First-principles data

compound & space group & case & method & remark & result \\
\hline
Sb2SeTe2 & - & free-standing 2D crystal, uniaxial strain εxx = -1.5%, x ∥ shortest lattice vector & WC & - & electron effective mass 0.11 m₀ \\
InAlSb2 & Ima2, #46 & - & revTPSS & doubtful: it includes the strain energy of another functional's geometry & energy difference ΔE with respect to the F-43m ordered configuration -3.464 meV per atom \\